PBE run on trigonal Ta2Nb4C3N3 [P3m1], substitutional Si impurity at the C site (site 3 of 3), 11.1% Si finished: lattice parameter a = 3.069 Å, unit-cell edge length c = 16.60 Å, mean dopant–neighbour distance over the 6 closest atoms = 2.402 Å, per-atom volume change ΔV/V0 = 2.778 %
PBE+D3 run on orthorhombic Ag2O3(010) surface [Fdd2], 6.5 Å film finished: electron affinity χ = 6.8 eV
PBEsol+D3 run on monoclinic ordered InSe0.125S0.875 [Cm] finished: mh* (harmonic average over directions) = 0.264 m0, E_mix (ref. InS and InSe, both Pnnm) = 3.410 meV atom⁻¹
r2SCAN+rVV10 run on tetragonal CdCuF4 [I4/mcm], substitutional Cr impurity at the Cu site, 1 in 4 (remark: doubtful: the moment doesn't fit the electron count, so bands are partly filled on this k-mesh) finished: total magnetic moment per cell = 6.324 μB, highest spin moment of any atom = 2.850 μB
PBE run on FeNi2 [I4/mmm] (remark: doubtful: it includes the strain energy of another functional's geometry) finished: E_f = 0.0 eV/atom
PBEsol run on TaNb2N3 [R32], B substituting for N, under -1% of biaxial strain in the (0001) plane, 1 in 12 finished: lattice parameter a = 5.026 Å, unit-cell edge length c = 8.630 Å, mean dopant–neighbour distance over the 6 closest atoms = 2.220 Å, per-atom volume change ΔV/V0 = 0.118 %
PBE run on orthorhombic ordered RuP0.5Sb0.5(010) surface [Pmn21], 6.5 Å film finished: mean distance to the closest neighbouring atom = 2.446 Å, extent of the slab's atomic coordinates along the surface normal = 5.835 Å, shortest interatomic distance d_min = 2.342 Å
vdW-DF2 run on 1T-TiS2, substitutional Sb impurity at the S site, under +1.5% of biaxial strain in the (0001) plane, 1 in 18 (remark: doubtful: it includes the strain energy of another functional's geometry) finished: substitutional energy = 3.0 eV
PBEsol run on orthorhombic HfMoAs2 [Imm2], substitutional Sb impurity at the As site (next to 2 Hf and 4 Mo), 1 in 18 finished: substitutional energy = 1.0 eV
r2SCAN run on CoPtGeSi [Pmn21], (100) surface, 8.7 Å film finished: DOS within ~0.2 eV of EF = 0.519 states/eV per atom
PBE run on orthorhombic HfZrSn2S8 [C222] finished: mean atomic volume = 26 Å^3/atom
PBE run on monoclinic IrTeSe [Cm] finished: DOS within ~0.4 eV of EF = 0.275 states/eV per atom, E_mix (ref. IrTe2 and IrSe2, both C2/m) = 17.92 meV atom⁻¹